| crystal | space group | system | method | remark | result |
|---|---|---|---|---|---|
| Th₂CN₄ | P3̄m1 | - | r2SCAN | - | formation energy from the elements -1.47 eV atom⁻¹ |
| ZnBaO₂ | P3₁21 | - | r²SCAN for the defects, against the other code's G0W0 band edges | - | p-type doping limit above the G0W0 VBM 0.92 eV |
| GaHf₂SbP₂ | P4̄m2 | - | r²SCAN+rVV10 | - | mass per unit volume 9.00 g/cm³; energy of cohesion 5.12 eV atom⁻¹; electronic DOS g(E_F) 0.356 per eV per atom |
| NiMoP₂ | P6₃/mmc | - | r2SCAN | - | shear elastic modulus 117 GPa; Young's modulus (Y) 293 GPa |
| Sn₃CuCa | Cmmm | - | r2SCAN | - | magnetization M 0.00 μB per atom |
| SnPt₂K₂ | Immm | - | r²SCAN+rVV10 | - | formation energy from the elements -0.32 eV atom⁻¹ |
| Zn₃Zr₃N | Fd3̄m | elements: metals | r2SCAN | - | lowest E_f (antisite pair) 3.26 eV |
| Zn2Mo3O8 | P63mc | ion: Cu, by: interstitial, directions: 1 | r²SCAN (on a learned potential's structures, which DFT didn't relax again where its forces were small, with any size correction from that potential's own relaxations) | here with no correction for the supercell's size | diffusion barrier of interstitial copper along the most favourable path 0.595 eV |
| Sc₄AsSe₂ | Cmcm | - | r2SCAN | - | magnetization M 0.00 μB per atom |
| Cs2SnSe3 | C2/m | (11-1) surface | HSE06, as a correction to r²SCAN+rVV10 | about 0.8 eV more on a face of like energy | HSE06 ionization potential of the most stable surface 5.06 eV; HSE06 electron affinity 2.18 eV |
| RhBi₃₁O₃₂Se₁₆ (0 0 1) surface | P4mm | - | r2SCAN | - | E_surf 0.35 J/m^2 |
| rhombohedral perovskite AlPrO₃ | - | - | HSE06 | 4f levels left out | calculated min. direct gap 5.55 eV; calculated band gap including spin-orbit coupling 5.47 eV |
| Al₅Pd₂Sr (1 0 0) surface | Immm | - | r2SCAN | - | E_surf 1.26 J/m^2 |
| Zn₂NiSr₃ (0 0 1) surface | Pnma | ISPIN = 1 | r²SCAN+rVV10 | - | E_vac − E_F 2.65 eV |
| Ag2PbHgTeSe3 | Cm | - | r²SCAN+rVV10 | - | magnetization M 0.00 μB per atom |
| Cu3NbTe2S2 | Cmm2 | (201) surface | r2SCAN | may be polar | E_surf 0.58 J/m^2 |
| ZnLiAsO₄ | R3 | - | r²SCAN+rVV10 | - | formation energy from the elements -1.80 eV atom⁻¹ |
| NaCu2Al3 | P6/mmm | - | r2SCAN | - | average energy of a set of vacancies 1.03 eV |
| MoV₂Ti | Immm | - | r²SCAN+rVV10 | - | formation energy from the elements -0.04 eV atom⁻¹ |
| Pt₃Rh | I4/mmm | point defect V(Rh)[0] | r2SCAN | - | change in total cell magnetization due to one vacancy -4.3 μB |
| Ti8C5 | R-3m | - | r2SCAN | - | elongation of the Wulff polyhedron 1; degree of flatness of the equilibrium particle shape 1.08; relative area of the most exposed facet family in the Wulff construction 89 %; surface energy weighted by Wulff facet area fractions 2.15 J/m^2; E_form (5 nm NP) -0.612 eV atom⁻¹; sphericity of the equilibrium crystal shape 0.84 |
| AgLa₂N | Cmcm | - | r²SCANh | - | magnetization M 0.00 μB per atom |
| MgCd3Se4 | P-43m | (210) surface | r²SCAN+rVV10 | - | E_surf 0.61 J/m^2 |
| GaMnV₆ | Pm3̄ | - | r2SCAN | - | elongation of the Wulff polyhedron 1; degree of flatness of the equilibrium particle shape 1; relative area of the most exposed facet family in the Wulff construction 44 %; surface energy weighted by Wulff facet area fractions 2.57 J/m^2; E_form (5 nm NP) 0.089 eV atom⁻¹; sphericity of the equilibrium crystal shape 0.97 |
| LaNiTeO6 | P312 | - | r2SCAN | - | mass per unit volume 5.91 g/cm³; energy relative to competing phases -35 meV per atom; energy of cohesion 5.03 eV atom⁻¹ |
| Zn₃HgTe₄ | P4̄3m | - | HSE06 with spin-orbit coupling | - | calculated bandgap 1.29 eV |
| TiSr₄N₄ | P1̄ | - | HSE06 | - | calculated bandgap 1.96 eV |
| CuAu-ordered AlGaAs₂ | - | - | DD-RSH-CAM with spin-orbit coupling | - | calculated bandgap 1.94 eV |
| ZnZr₃O (0 1 0) surface | Cmcm | - | r2SCAN | - | E_surf 1.60 J/m^2 |
| orthorhombic MgGeN2 | Pna21 | - | r2SCAN | - | shear elastic modulus 92 GPa; Young's modulus (Y) 232 GPa |
| Ta₂TiSe₄ | C2/m | - | r²SCAN+rVV10 | - | calculated bandgap 0.00 eV |
| Ga₃₁TlO₄₈ | P1 | - | r²SCANh | - | magnetization M 0.00 μB per atom |